First-principles data

amorphous In$_{2}$O$_{3}$, In atom (bonded to 6 O; 3.13 Å from the defect) at interstitial H (charge -1; as H on metal; nearest metals In at 1.7 Å, In at 3.1 Å, In at 3.1 Å, In at 3.2 Å and In at 3.5 Å) / LAK on r2SCAN geometries (remark: such values missed their lab check, which had only other elements; a learned potential made the glass; usually not the lowest form at this charge; includes a lasting rearrangement of the glass) / quadrupole coupling C_Q of ¹¹⁵In: 206 MHz
a-InGaZnO (In:Ga:Zn = 1:4:1), In atom (bonded to 6 O at 2.15 to 2.28 Å), quenched structure 4, no defects / LAK on r2SCAN geometries (remark: such values missed their lab check, which had only other elements; a learned potential made the glass) / quadrupole coupling C_Q of ¹¹⁵In: 70 MHz
a-InGaZnO (In:Ga:Zn = 1:1:2), In atom (bonded to 6 O; 2.74 Å from the defect) at an O vacancy holding two H (charge +2; as one H on metal and a hydroxyl; the missing O was bonded to 1 Ga and 2 Zn; nearest metals Ga at 1.9 Å, Zn at 2.0 Å, Zn at 2.5 Å, Ga at 3.3 Å and Zn at 3.4 Å) / LAK on r2SCAN geometries (remark: such values missed their lab check, which had only other elements; a learned potential made the glass) / quadrupole coupling C_Q of ¹¹⁵In: 209 MHz
non-crystalline In-Ga oxide of metal composition In:Ga = 2:1, In atom (bonded to 5 O at 2.11 to 2.24 Å), quenched structure 3, no defects / LAK on r2SCAN geometries (remark: such values missed their lab check, which had only other elements; a learned potential made the glass) / quadrupole coupling C_Q of ¹¹⁵In: 130 MHz
non-crystalline In-Zn oxide of metal composition In:Zn = 2:1, In atom (neighbours O at 2.09, 2.16, 2.19, 2.23 and 2.32 Å; H at 1.87 Å; nearest metal In at 3.00 Å; 1.87 Å from the defect) at interstitial H (charge -1; as H on metal; nearest metals In at 1.9 Å, In at 1.9 Å, In at 2.5 Å, In at 3.1 Å and In at 3.4 Å) / r2SCAN (remark: such values missed their lab check, which had only other elements; a learned potential made the glass; the structure isn't a minimum in HSE06; usually not the lowest form at this charge; includes a lasting rearrangement of the glass) / quadrupole coupling C_Q of ¹¹⁵In: -166 MHz / field-gradient asymmetry η: 0.75
non-crystalline In-Zn oxide of metal composition In:Zn = 1:2, In atom (bonded to 5 O; to 6 O without the defect; 3.16 Å from the defect) at interstitial H (charge -1; as a hydroxyl; nearest metals Zn at 2.5 Å, Zn at 2.6 Å, Zn at 2.7 Å, Zn at 2.8 Å and Zn at 2.9 Å) / HSE06 on r2SCAN geometries (remark: such values missed their lab check, which had only other elements; a learned potential made the glass; it may ionize in a larger cell; metals trap two of the electrons, and in HSE06 such forms are almost never as stable as charge +1; includes a lasting rearrangement of the glass) / quadrupole coupling C_Q of ¹¹⁵In: -214 MHz
amorphous In-Ga-Zn oxide (In:Ga:Zn = 10:1:1), In atom (bonded to 6 O; 3.72 Å from the defect) at an O vacancy with one H 2.6 Å away (charge -1; as H on metal; the missing O was bonded to 3 In; the metals nearest to the vacant site are In at 1.9 Å, In at 2.2 Å, In at 2.3 Å, In at 2.9 Å and Zn at 3.2 Å) / HSE06 on r2SCAN geometries (remark: such values missed their lab check, which had only other elements; a learned potential made the glass; it may ionize in a larger cell; metals trap two of the electrons, and in HSE06 such forms are almost never as stable as charge +1) / quadrupole coupling C_Q of ¹¹⁵In: 255 MHz
a-InGaZnO (In:Ga:Zn = 4:1:1), In atom (bonded to 5 O at 2.00 to 2.29 Å), quenched structure 6, no defects / r2SCAN with semicore states (remark: such values missed their lab check, which had only other elements; a learned potential made the glass) / quadrupole coupling C_Q of ¹¹⁵In: -376 MHz
non-crystalline In-Ga oxide of metal composition In:Ga = 1:2, In atom (bonded to 5 O; 3.33 Å from the defect) at an O vacancy (charge +2; the missing O was bonded to 3 Ga; nearest metals Ga at 1.9 Å, Ga at 2.1 Å, Ga at 2.4 Å, Ga at 3.1 Å and In at 3.3 Å) / LAK on r2SCAN geometries (remark: such values missed their lab check, which had only other elements; a learned potential made the glass) / quadrupole coupling C_Q of ¹¹⁵In: 250 MHz
amorphous In-Ga-Zn oxide (In:Ga:Zn = 5:1:6), In atom (bonded to 6 O at 2.07 to 2.31 Å), defect-free, quenched sample 6 / r2SCAN with semicore states (remark: such values missed their lab check, which had only other elements; a learned potential made the glass) / quadrupole coupling C_Q of ¹¹⁵In: -208 MHz
a-InGaZnO (In:Ga:Zn = 2:1:2), In atom (bonded to 6 O at 2.06 to 2.44 Å), quenched structure 7, no defects / LAK on r2SCAN geometries (remark: such values missed their lab check, which had only other elements; a learned potential made the glass) / quadrupole coupling C_Q of ¹¹⁵In: 234 MHz
a-InGaZnO (In:Ga:Zn = 3:1:1), In atom (bonded to 6 O at 2.09 to 2.49 Å), quenched structure 5, no defects / r2SCAN with semicore states (remark: such values missed their lab check, which had only other elements; a learned potential made the glass) / quadrupole coupling C_Q of ¹¹⁵In: 264 MHz
a-InGaZnO (In:Ga:Zn = 3:2:1), In atom (bonded to 6 O; 3.54 Å from the defect) at an O vacancy holding one H (charge -1; as H on metal; the missing O was bonded to 1 In, 1 Ga and 2 Zn; nearest metals Ga at 1.8 Å, Zn at 1.8 Å, In at 2.4 Å, Zn at 2.4 Å and Ga at 2.6 Å) / HSE06 on r2SCAN geometries (remark: such values missed their lab check, which had only other elements; a learned potential made the glass; it may ionize in a larger cell; metals trap two of the electrons, and in HSE06 such forms are almost never as stable as charge +1) / quadrupole coupling C_Q of ¹¹⁵In: 118 MHz
a-InGaZnO (In:Ga:Zn = 2:1:3), In atom (bonded to 5 O; 3.79 Å from the defect) at interstitial H (charge -1; as H on metal; nearest metals Zn at 1.7 Å, In at 1.9 Å, Zn at 2.9 Å, Zn at 3.4 Å and Ga at 3.5 Å) / r2SCAN (remark: such values missed their lab check, which had only other elements; a learned potential made the glass; usually not the lowest form at this charge; includes a lasting rearrangement of the glass) / quadrupole coupling C_Q of ¹¹⁵In: -308 MHz / field-gradient asymmetry η: 0.23
non-crystalline In-Zn oxide of metal composition In:Zn = 5:1, In atom (bonded to 5 O; to 6 O without the defect; 2.36 Å from the defect) at an O vacancy holding two H (charge 0; as two H on metals; the missing O was bonded to 3 In; nearest metals In at 1.8 Å, In at 2.3 Å, In at 2.4 Å, In at 3.1 Å and In at 3.3 Å) / r2SCAN (remark: such values missed their lab check, which had only other elements; a learned potential made the glass) / quadrupole coupling C_Q of ¹¹⁵In: 95 MHz / field-gradient asymmetry η: 0.89
amorphous In-Ga-Zn oxide (In:Ga:Zn = 2:3:1), In atom (bonded to 5 O; to 4 O without the defect; 3.17 Å from the defect) at interstitial H (charge -1; as H on metal; nearest metals Ga at 1.7 Å, Zn at 1.8 Å, Ga at 2.7 Å, Ga at 3.1 Å and In at 3.2 Å) / HSE06 on r2SCAN geometries (remark: such values missed their lab check, which had only other elements; a learned potential made the glass; usually not the lowest form at this charge) / quadrupole coupling C_Q of ¹¹⁵In: -361 MHz
a-InGaZnO (In:Ga:Zn = 5:1:3), In atom (bonded to 5 O at 2.07 to 2.17 Å), quenched structure 6, no defects / LAK on r2SCAN geometries (remark: such values missed their lab check, which had only other elements; a learned potential made the glass) / quadrupole coupling C_Q of ¹¹⁵In: -211 MHz
non-crystalline In-Ga oxide of metal composition In:Ga = 1:1, In atom (bonded to 5 O and 1 H; to 5 O without the defect; 2.23 Å from the defect) at interstitial H (charge -1; as H on metal; nearest metals In at 1.8 Å, In at 2.2 Å, In at 2.5 Å, Ga at 3.0 Å and Ga at 3.2 Å) / HSE06 on r2SCAN geometries (remark: such values missed their lab check, which had only other elements; a learned potential made the glass; usually not the lowest form at this charge) / quadrupole coupling C_Q of ¹¹⁵In: 283 MHz
a-InGaZnO (In:Ga:Zn = 1:3:2), In atom (bonded to 5 O; 3.13 Å from the defect) at an O vacancy (charge 0; the missing O was bonded to 2 In and 2 Zn; nearest metals Zn at 1.4 Å, In at 1.8 Å, Zn at 2.3 Å, In at 3.1 Å and Zn at 3.2 Å) / r2SCAN (remark: such values missed their lab check, which had only other elements; a learned potential made the glass; the sign means little, as η is near 1) / quadrupole coupling C_Q of ¹¹⁵In: 234 MHz / field-gradient asymmetry η: 0.94
non-crystalline In-Zn oxide of metal composition In:Zn = 1:5, In atom (bonded to 6 O at 2.06 to 2.31 Å), quenched structure 3, no defects / r2SCAN with semicore states (remark: such values missed their lab check, which had only other elements; a learned potential made the glass) / quadrupole coupling C_Q of ¹¹⁵In: -268 MHz
amorphous InGaZnO$_{4}$, In atom (bonded to 5 O; to 6 O without the defect; 2.57 Å from the defect) at interstitial H (charge +1; as a hydroxyl; nearest metals Zn at 2.6 Å, In at 2.6 Å, Ga at 2.6 Å, In at 2.7 Å and Zn at 2.8 Å) / r2SCAN (remark: such values missed their lab check, which had only other elements; a learned potential made the glass; includes a lasting rearrangement of the glass) / quadrupole coupling C_Q of ¹¹⁵In: -229 MHz / field-gradient asymmetry η: 0.61
a-InGaZnO (In:Ga:Zn = 1:1:4), In atom (bonded to 5 O; 2.92 Å from the defect) at interstitial H (charge -1; as H on metal; nearest metals Zn at 1.6 Å, Zn at 1.7 Å, In at 2.9 Å, In at 2.9 Å and Zn at 3.0 Å) / LAK on r2SCAN geometries (remark: such values missed their lab check, which had only other elements; a learned potential made the glass; usually not the lowest form at this charge) / quadrupole coupling C_Q of ¹¹⁵In: -256 MHz
a-InGaZnO (In:Ga:Zn = 3:1:2), In atom (bonded to 6 O; 2.48 Å from the defect) at interstitial H (charge -1; as a hydroxyl; nearest metals In at 2.5 Å, In at 2.6 Å, Zn at 2.6 Å, Zn at 2.7 Å and Zn at 2.7 Å) / HSE06 on r2SCAN geometries (remark: such values missed their lab check, which had only other elements; a learned potential made the glass; metals trap two of the electrons, and in HSE06 such forms are almost never as stable as charge +1; includes a lasting rearrangement of the glass) / quadrupole coupling C_Q of ¹¹⁵In: -238 MHz
amorphous In-Ga oxide (In:Ga = 1:5), In atom (bonded to 6 O at 2.11 to 2.32 Å), defect-free, quenched sample 4 / r2SCAN with semicore states (remark: such values missed their lab check, which had only other elements; a learned potential made the glass) / quadrupole coupling C_Q of ¹¹⁵In: -236 MHz
non-crystalline In-Zn oxide of metal composition In:Zn = 1:1, In atom (bonded to 6 O; to 7 O without the defect; 2.45 Å from the defect) at an O vacancy (charge +2; the missing O was bonded to 2 In and 2 Zn; nearest metals Zn at 2.4 Å, In at 2.5 Å, Zn at 2.7 Å, In at 2.8 Å and Zn at 2.9 Å) / HSE06 on r2SCAN geometries (remark: such values missed their lab check, which had only other elements; a learned potential made the glass) / quadrupole coupling C_Q of ¹¹⁵In: -177 MHz
a-InGaZnO (In:Ga:Zn = 2:1:1), In atom (bonded to 5 O; 3.57 Å from the defect) at an O vacancy with one H 2.6 Å away (charge -1; as H on metal; the missing O was bonded to 1 In, 1 Ga and 2 Zn; the metals nearest to the vacant site are Ga at 1.6 Å, In at 1.7 Å, Zn at 2.2 Å, Zn at 2.3 Å and Zn at 3.6 Å) / LAK on r2SCAN geometries (remark: such values missed their lab check, which had only other elements; a learned potential made the glass; metals trap two of the electrons, and in HSE06 such forms are almost never as stable as charge +1; the sign means little, as η is near 1) / quadrupole coupling C_Q of ¹¹⁵In: -277 MHz
a-InGaZnO (In:Ga:Zn = 1:2:1), In atom (with a share of the trapped electrons; neighbours O at 2.11, 2.22 and 2.59 Å; nearest metal Zn at 2.64 Å; 3.1 Å from the defect) at interstitial H (charge -1; as a hydroxyl; nearest metals In at 2.6 Å, In at 2.6 Å, Ga at 2.7 Å, Ga at 2.8 Å and Ga at 3.0 Å) / LAK on r2SCAN geometries (remark: such values missed their lab check, which had only other elements; a learned potential made the glass; metals trap two of the electrons, and in HSE06 such forms are almost never as stable as charge +1; includes a lasting rearrangement of the glass) / quadrupole coupling C_Q of ¹¹⁵In: -532 MHz / field-gradient asymmetry η: 0.69
amorphous In-Ga oxide (In:Ga = 3:1), In atom (bonded to 5 O at 2.04 to 2.31 Å), defect-free, quenched sample 7 / r2SCAN with semicore states (remark: such values missed their lab check, which had only other elements; a learned potential made the glass; the sign means little, as η is near 1) / quadrupole coupling C_Q of ¹¹⁵In: -170 MHz